We ran r2SCAN on Sc₃CoO₆ (R3̄) and found that its density is 4.39 g/cm³, its energy above competing phases is 21 meV/atom and its cohesive energy is 6.59 eV/atom.

We ran r2SCAN on Sn₂RhMg (Pnma) and found that its density is 7.43 g/cm³, its energy above competing phases is 42 meV/atom, its cohesive energy is 3.78 eV/atom and its states at Fermi level is 0.30 per eV per atom.

When Cu₆Fe₇Si₃ (P4/mmm) is calculated with r2SCAN, the density is 7.80 g/cm³, the cohesive energy is 4.49 eV/atom and the states at Fermi level is 0.36 per eV per atom.

We ran r2SCAN on NbNa₂AsO₆ (Ima2) and found that its density is 4.10 g/cm³, its energy above competing phases is 122 meV/atom and its cohesive energy is 4.94 eV/atom.

We ran HSE06+D3 on Bi₄CuNiMg₂Sm₂ (P3m1) and found that its density is 8.02 g/cm³ and its energy above competing phases is 133 meV/atom.

When calcio-olivine (Ca₂SiO₄) is calculated with r2SCAN+rVV10, the density is 3.02 g/cm³, the energy above competing phases is -21 meV/atom and the cohesive energy is 6.31 eV/atom. Experiment gives it a density of 2.97 g/cm³ (γ (shannonite)).

When Al₄SbSiTe₃ (C2/m) is calculated with r2SCAN+D4, the density is 3.97 g/cm³ and the energy above competing phases is 41 meV/atom.

We ran r2SCAN on CuPt-ordered In₂AsP and found that its density is 5.14 g/cm³, its energy above competing phases is 7 meV/atom and its cohesive energy is 3.14 eV/atom.

We ran r2SCAN on YbOs2P2 (P21/m) and found that its density is 11.23 g/cm³, its energy above competing phases is 92 meV/atom, its cohesive energy is 5.71 eV/atom and its states at Fermi level is 0.70 per eV per atom.

We ran r2SCAN on ZrHf₂YN₄ (P2₁/m) and found that its density is 9.96 g/cm³, its energy above competing phases is 37 meV/atom, its cohesive energy is 7.15 eV/atom and its states at Fermi level is 0.27 per eV per atom.

We ran r2SCAN+U on Sc₃FeNiLi₃O₈ (P2) and found that its density is 4.20 g/cm³ and its energy above competing phases is 35 meV/atom.

We ran r2SCAN on alpha′-V₂NaO₅ and found that its density is 3.50 g/cm³, its energy above competing phases is -17 meV/atom and its cohesive energy is 5.65 eV/atom. Experiment gives V2NaO5 (α', Pmn21) a density of 3.42 g/cm³ (directly measured density).

We ran r2SCAN+rVV10 on Sc₃CSb (Pm3̄m) and found that its density is 4.89 g/cm³, its energy above competing phases is -17 meV/atom, its cohesive energy is 5.55 eV/atom and its states at Fermi level is 0.58 per eV per atom.

When ilmenite-type CuVO3 (R-3) is calculated with r2SCAN+U, the density is 5.47 g/cm³.

We ran HSE06+D3 on Sb₂Se₂S (R3̄m) and found that its density is 5.87 g/cm³ and its energy above competing phases is 29 meV/atom.

We ran r2SCAN on MoWO₆ (P2₁/c) and found that its density is 5.85 g/cm³, its energy above competing phases is 3 meV/atom and its cohesive energy is 6.02 eV/atom.